HSE gives Sc(Zr)–F(O) in monoclinic ZrO2 (charge +1, spin 1/2, on the O site with 3 Zr at a mean 2.09 Å, about C1 symmetry, nucleus: O with 3 Zr at 2.05 to 2.17 Å, 2.74 Å from the atom with the most spin) a p-orbital spin population in the atom's PAW sphere of 0.036 electrons.
HSE gives Al on Hf's site next to Si on Hf's site in monoclinic HfO2 [P21/c] (charge 0, spin 1/2, about C1 symmetry, nucleus: O with 1 Si at 1.66 Å and 2 Hf at 2.19 to 2.71 Å, 2.13 Å from the atom with the most spin) (remark: a lower, rearranged state exists) a p-orbital spin population in the atom's PAW sphere of 0.310 electrons.
HSE predicts that O(i)–Hf(Y) in C-type Y2O3 (charge 0, spin 1/2, on the Y site with 6 O at a mean 2.28 Å, about C1 symmetry, nucleus: O with 1 Hf at 2.11 Å, 1 O at 2.16 Å and 3 Y at 2.29 to 2.52 Å, part of the defect and with the most spin) (remark: this charge is never the stable one) has a p-orbital spin population in the atom's PAW sphere of 0.506 electrons.
HSE gives Re(Zn) in zincite (ZnO) (charge +3, spin 1, about C3v symmetry, nucleus: O with 3 Zn at 1.98 to 1.99 Å and 1 Re at 2.10 Å, 2.1 Å from the atom with the most spin) a p-orbital spin population in the atom's PAW sphere of 0.002 electrons.
HSE gives Ta(Hf)–N(O) in HfZrO4 [Pc, #7] (polar orthorhombic phase, Hf and Zr in alternate (001) planes, charge +1, spin 1/2, on the O site with 2 Hf and 1 Zr at a mean 2.11 Å, about C1 symmetry, nucleus: O with 2 Hf at 2.03 to 2.16 Å and 1 Zr at 2.15 Å, 2.68 Å from the atom with the most spin) (remark: this charge is never the stable one) a p-orbital spin population in the atom's PAW sphere of 0.032 electrons.
HSE gives Ag(Si) in β-Si3N4 (charge -1, spin 1, about Cs symmetry, nucleus: N with 3 Si at 1.72 to 1.74 Å, 4.62 Å from the atom with the most spin) a p-orbital spin population in the atom's PAW sphere of 0.034 electrons.
HSE predicts that N(i)–Y(Al) in w-AlN (charge +1, spin 1, about C1 symmetry, nucleus: N with 4 Al at 1.85 to 1.91 Å, 3.61 Å from the atom with the most spin) has a p-orbital spin population in the atom's PAW sphere of 0.023 electrons.
HSE gives Fe on Mg's site in MgO [Fm-3m] (charge +2, spin 2, about D4h symmetry, nucleus: O with 1 Fe at 2.09 Å and 5 Mg at 2.11 to 2.16 Å, 2.09 Å from the atom with the most spin, mean of 2 alike) a p-orbital spin population in the atom's PAW sphere of 0.118 electrons.